Q: What does r2SCAN + T-matrix and Boltzmann transport give for Si_i in hexagonal GaN (charge state +2, free-carrier scattering neglected, defect concentration 1 × 10²⁰ cm⁻³, directionally averaged) (remark: this method missed its lab check on dopants that give free carriers; the defect's scattering is probably a little low; its structure depends on the supercell's size)?
A: The decrease in the lattice contribution to the thermal conductivity at 300 K is 57 % and the thermal resistivity increment ΔW (300 K) is 5.6 m K/kW.